First-principles data

amorphous Al-Zn-Sn-O (cation ratio Al:Zn:Sn = 39:34:27) by r2SCAN with HSE06's shift (remark: a learned potential made the glass) → calculated E_Tauc 3.090 eV, n at 633 nm 1.900